a free-standing (101) film of 6 cation layers cut from tetragonal (P42/nmc) HfO2, indexed on a 3.6 × 3.6 × 5.2 Å cell, bare, doped with 1 Nb for Hf and 1 N for O per 45 Å² cell, dopants in the middle layers by LDA on r2SCAN+rVV10 geometries (remark: not checked against measurements; the doped film is only metastable) => solution energy (taking up monoclinic NbON and giving off monoclinic HfO2) 0.621 eV per Nb, magnitude of the change on doping in the vacuum-level step 0.03 eV